Within PBEsol, Li₃TaS₄ (space group P4̄3m) is found to have an ε_s of 3.9.